Computed values

Calculations on a surface Rh atom (bonded to 9 Rh, and to Mo of the adsorbate; 0.1 Å above the adsorbate-free surface's top heavy atom) beside reacted MoOCl4 (split into Cl2MoO (on Rh) and 2 × Cl (on Rh)) on bare Rh(111) (coverage 1.01 per nm²) with RPBE ΔSCF on r²SCAN+rVV10 geometries (remark: its lab check passed, but had no case like this; other products may be lower) yield an EB(Rh 3d5/2) (EF = 0, calibrated to one experimental line) of 307.32 eV and an EB(Rh 3d5/2) − EB(substrate Rh 3d5/2) of 0.11 eV.